Calculated properties

We ran rVV10 on triclinic C16H22Br6F2N2Sn (space group No. 2) and found that its E_f is -0.4 eV/atom.
We ran PET-OMat-S (machine-learned potential) on In4NP2Sb (space group P3m1) and found that its E_f is 0.0 eV/atom.